With HSE06, we obtain for Zn incorporated on the Ga sublattice (site 3 of 4) in rhombohedral ordered Ga0.8Al0.2P0.4Sb0.6 (#160) (1/16 substitution) a theoretical widest gap near the Fermi level of 0.441 eV and a theoretical gap between filled and empty levels of 0.000 eV.
Calculations on Pb incorporated on the In sublattice (site 2 of 2) in rhombohedral Zn3In2Se6 (#146) (1/6 substitution) with DSH yield a theoretical widest gap near the Fermi level of 0.713 eV, a net spin moment of the cell of 1 μB and a largest spin moment on one atom of 0.143 μB.